Calculations on the isolated neutral Zr–Os diatomic system (minimum-energy electronic state among those found) with scalar-relativistic r²SCAN yield an energy of the next electron configuration found above the lowest (1.4 Å apart) of 0.71 eV, an energy of the next electron configuration found above the lowest (1.5 Å apart) of 0.79 eV, an energy of the next electron configuration found above the lowest (1.6 Å apart) of 0.93 eV and an energy of the next electron configuration found above the lowest (2 Å apart) of 0.96 eV. With detailed balance with unit sticking on r²SCAN+rVV10//rev-vdW-DF2, we obtain for CH3NHCCH adsorbed on Al/Co-terminated CoAl(110) (remark: the same calculation in rev-vdW-DF2 missed its lab check on binding energies; the slab's lower magnetic state isn't used) a log10 of the desorption rate constant in s⁻¹ (200 °C) of -20.7, a log10 of the desorption rate constant in s⁻¹ (300 °C) of -14.0 and a log10 of the desorption rate constant in s⁻¹ (400 °C) of -9.3. Calculations on the reaction N-H* + TiCl4 → N-TiCl3* + HCl at a full inhibitor layer of acetic acid (bound by AcOH + NH2* → C2H3O2* + NH3; 4.3 per nm²), less one molecule per cell, on NH₂/NH-terminated amorphous Si₃N₄ (4.3 NH₂/nm², 4.3 NH/nm²) (surface cell area 1.16 nm², p = 10 Pa) with transition-state theory on optB88-vdW//r²SCAN+rVV10 (remark: not checked against measurements; its edge-sharing tetrahedra may be unusually reactive; one patch of a glass that a learned potential made; the slab has a lower form; with estimated vibrations) yield a log10 of the net rate per site in s⁻¹, ignoring competing reactions (150 °C) of -2.0, a log10 of the net rate per site in s⁻¹, ignoring competing reactions (250 °C) of 0.8 and a log10 of the net rate per site in s⁻¹, ignoring competing reactions (350 °C) of 1.2. Calculations on the mean line of the regular Se atoms inside the monolayer WSe2 in a stack of a-HfO₂/1L-WSe₂ heterostructure with PBEsol on HSE06+D3(BJ) geometries (remark: one small model of the interface) yield a standard deviation over atoms of the initial-state Se 3d shift of 0.10 eV.